DFT results

When ordered YAgSe0.5S1.5 in Cm is calculated with MVS, the electron effective mass m* is 0.84 m_e.

When HgCu2GeS2Te2 in Fmm2 (+0.8% biaxial strain in the (010) plane) is calculated with PET-OMat-S (machine-learned potential), the V/N is 25 Å^3/atom.

When Cu2AgPd3 in P4/mmm is calculated with DFT-HSE06, the mean density of states in a window of roughly ±0.2 eV centred on EF is 0.214 states/eV per atom.

We ran DFT-r2SCAN on CuCrSe2 in R3m (at 5 GPa) and found that its lowest optical phonon frequency at Γ (imaginary shown as negative) is 84.52 cm⁻¹.

When CoB in Cmcm is calculated with DFT-HSE06, the lowest optical phonon frequency at Γ (imaginary shown as negative) is 161.3 cm⁻¹.

We ran DFT-PBEsol on ordered Mg0.25Zn0.75Te in Pm and found that its ΔHf is -0.5 eV per atom.

We ran DFT-HSE06 on GaRhFeZr in F-43m (+0.75% biaxial strain in the (001) plane) (remark: without LO-TO splitting) and found that its top zone-centre optical mode is 252 cm⁻¹.

When Na2KAs in Fm-3m is calculated with DFT (LDA) (remark: without LO-TO splitting), the top zone-centre optical mode is 167 cm⁻¹.